NaLaIn₂Cl₆ [No. 146] | r²SCAN+rVV10 | electrons per atom (filled shells, La 5d): 1.5 | electrons per atom (filled shells, La 4f): 0.2 | band centre from the valence band top (filled shells, La 4f): -1.98 eV | electrons per atom (filled shells, In 5s): 1.9 | band centre from the valence band top (filled shells, In 5s): -1.66 eV | electrons per atom (filled shells, In 5p): 0.7
YAgTe₂O₈ [No. 82] | DFT (r2SCAN) | electrons per atom (filled shells, Ag 4d): 9.9 | band centre from the valence band top (filled shells, Ag 4d): -0.88 eV | electrons per atom (filled shells, Y 4d): 1.1 | band centre from the valence band top (filled shells, Y 4d): -4.45 eV | electrons per atom (filled shells, Te 5s): 0.7 | band centre from the valence band top (filled shells, Te 5s): -10.06 eV